Formula	Space group	Theory	Remark	Threshold energy hν for an absorption coefficient of 1 per micron [eV]
orthorhombic BiSeBr	Pmn21	r2SCAN+rVV10 with independent particles and r2SCAN+rVV10's gap, where absorption reaches 1 per μm	by direct transitions alone, 0.25 eV above the indirect gap	1.79